Computed values

Calculations on In6TaVO8 [Pmm2] with r2SCAN0 (remark: doubtful: it includes the strain energy of another functional's geometry) yield a formation energy referenced to the Imm2 phases of In₃VO₄ and In₃TaO₄ of 7.850 meV/atom.